{"compound": "delta-Ni₂Al₃", "system": "-3% uniaxial strain along [11-20], other dimensions held", "method": "hybrid DFT (HSE06)", "wavenumber of the lowest-lying optical phonon at the Brillouin zone centre (negative if imaginary) [1/cm]": 212.1}
{"compound": "Al₂Fe₇", "space_group": "P3̄m1", "system": "+2.4% biaxial strain in the (0001) plane", "method": "DFT-PBEsol", "wavenumber of the lowest-lying optical phonon at the Brillouin zone centre (negative if imaginary) [1/cm]": 119.7}
{"compound": "C₂H₃AgClN", "space_group": "P2₁/m", "system": "at 3 GPa", "method": "HSE06+D3(BJ)", "wavenumber of the lowest-lying optical phonon at the Brillouin zone centre (negative if imaginary) [1/cm]": 33.21}
{"compound": "TlCaO₆I", "space_group": "P312", "method": "SevenNet-0+D3(BJ) (machine-learned potential)", "wavenumber of the lowest-lying optical phonon at the Brillouin zone centre (negative if imaginary) [1/cm]": 51.53}